First-principles data

Q: What does HSE03 give for the AlBaPdSr (11-20) surface (R3m) (6.6-Å-thick slab) (remark: doubtful: it includes the strain energy of another functional's geometry)?
A: The surface energy is 0.54 J/m2.

Q: What does TM give for the Cs2HgK2Sb2 (11-20) surface (R-3m) (12.2-Å-thick slab) (remark: doubtful: it includes the strain energy of another functional's geometry)?
A: The surface energy is 0.22 J/m2.

Q: What does DFT-PBEsol give for the AlTa5W4 (101) surface (P4/mmm) (9.6-Å-thick slab)?
A: The surface energy is 3.46 J/m2.

Q: What does DFT-PBEsol give for the (101) surface of YHf4Ru5 (P4/mmm) (12.7 Å film)?
A: The surface energy is 2.78 J/m2.

Q: What does BEEF-vdW give for the Au2Co3Ta2 (0001) surface (R-3m) (19.9-Å-thick slab) (remark: doubtful: the cells may be in different spin or electronic states, so their differences needn't come from the stated change)?
A: The surface energy is 1.12 J/m2.

Q: What does HSE12s give for the CaNb2O6Sr (100) surface (I-42m) (5.6-Å-thick slab) (remark: doubtful: it includes the strain energy of another functional's geometry)?
A: The surface energy is 1.28 J/m2.

Q: What does DFT-PBEsol give for the PdSeTe (010) surface (P21/m) (7.8-Å-thick slab)?
A: The surface energy is 0.79 J/m2.

Q: What does DFT (r2SCAN) give for the Pd3Ti2 (010) surface (Cmcm) (9.4-Å-thick slab) (remark: doubtful)?
A: The surface energy is 1.69 J/m2.

Q: What does DFT-PBEsol give for the (010) surface of SrAu2SiSe4 (I222) (7.7 Å film)?
A: The surface energy is 0.33 J/m2.

Q: What does DFT (LDA) give for the (001) surface of NpB12 (Fm-3m) (11.1 Å film) (remark: doubtful: it includes the strain energy of another functional's geometry)?
A: The surface energy is 4.16 J/m2.

Task: estimate the DFT (r2SCAN) result for the (100) surface of Sr2CoWO6 (I4/m) (8.3 Å film) (remark: not the ground state).
Answer: surface energy 1.23 J/m2

Task: estimate the hybrid DFT (HSE06) result for the CoCu3Ni (11-20) surface (R3m) (3.7-Å-thick slab) (remark: doubtful: it includes the strain energy of another functional's geometry).
Answer: surface energy 1.58 J/m2

Q: What does r2SCAN+rVV10 give for the Ni4P2Zr (001) surface (P42/mnm) (3.5-Å-thick slab) (remark: doubtful: it includes the strain energy of another functional's geometry)?
A: The surface energy is 2.32 J/m2.

Task: estimate the optB86b-vdW result for the Ag3BiTe4 (010) surface (Pmn21) (15.5-Å-thick slab) (remark: doubtful: it includes the strain energy of another functional's geometry).
Answer: surface energy 0.28 J/m2

As measured, V (bcc, Im-3m) has a mean surface energy of 2.5 J/m².
Task: estimate the MS-PBEl result for the (001) face of vanadium (V) (Pm-3n) (4.1-Å-thick slab) (remark: doubtful: it includes the strain energy of another functional's geometry).
Answer: surface energy 2.88 J/m2

Q: What does mBEEF give for the CoPtW (010) surface (Imm2) (9.2-Å-thick slab) (remark: doubtful: it includes the strain energy of another functional's geometry)?
A: The surface energy is 2.74 J/m2.

Task: estimate the PET-MAD-S 1.6 (machine-learned potential) result for the Cs2PbSn2Te4 (010) surface (C2/m) (4.4-Å-thick slab).
Answer: surface energy 0.22 J/m2

Task: estimate the SevenNet-0 (machine-learned potential) result for the Ga2MgPt2Zn2 (11-20) surface (R-3m) (6.5-Å-thick slab).
Answer: surface energy 0.82 J/m2

Task: estimate the MACE-MPA-0 (machine-learned potential) result for the SnV2 (100) surface (I4/mmm) (4.8-Å-thick slab).
Answer: surface energy 1.81 J/m2

Q: What does DFT (r2SCAN) give for the Al2As2BP (11-20) surface (P3m1) (9.4-Å-thick slab)?
A: The surface energy is 0.46 J/m2.

Q: What does SCAN give for the Al3As2InSb2 (11-20) surface (P3m1) (10.6-Å-thick slab) (remark: doubtful: it includes the strain energy of another functional's geometry)?
A: The surface energy is 0.47 J/m2.

Task: estimate the AM05 result for the Co2NiSi3 (11-20) surface (P-3m1) (7.8-Å-thick slab) (remark: doubtful: it includes the strain energy of another functional's geometry).
Answer: surface energy 1.32 J/m2

Q: What does DFT (r2SCAN) give for the (100) surface of TiSiSb (P4/nmm) (10.8 Å film)?
A: The surface energy is 1.44 J/m2.

Q: What does HSEsol give for the B2BaIr2 (101) surface (I4/mmm) (11.1-Å-thick slab) (remark: doubtful: it includes the strain energy of another functional's geometry)?
A: The surface energy is 1.68 J/m2.